Simulation summary

* Fe7Pt8Pd (Cmmm): AM05 (remark: doubtful: it includes the strain energy of another functional's geometry) formation energy -0.19 eV/atom
* P2SiZn (P4/mmm): DFT-PBEsol formation energy 0.35 eV/atom; vs expt.: P2SiZn (I-42d): formation enthalpy = -123.9 kJ/mol
* GeIrRuSi (Pmn21): DFT (LDA) (remark: doubtful: it includes the strain energy of another functional's geometry) formation energy -0.49 eV/atom
* ordered Ge0.625Si0.375 (P3m1): PET-OMat-S (machine-learned potential) formation energy 0.02 eV/atom
* GeC (P-6m2): rev-vdW-DF2 formation energy 1.54 eV/atom
* 1T-NbTe2 (P-3m1): DFT (LDA) (remark: doubtful: it includes the strain energy of another functional's geometry) formation energy -0.42 eV/atom
* BiSbTe3 (Immm): DFT (LDA) formation energy -0.05 eV/atom
* Al6Cu2Pt (P-3m1): DFT-r2SCAN (remark: doubtful: it includes the strain energy of another functional's geometry) formation energy -0.47 eV/atom